Compound, Case, Functional, Remark, Energy per atom relative to the bulk metal [eV], "per-atom atomization energy of the supported cluster, to free atoms and the bare surface [eV]"
Cu_3/CH₃–Si(111) (one CH₃ on each top-layer Si atom), "most stable cluster geometry obtained, surface reaction not included", rev-vdW-DF2, the same calculation in r2SCAN+rVV10 missed its lab check; may include a change of the surface itself, 2.16, 1.44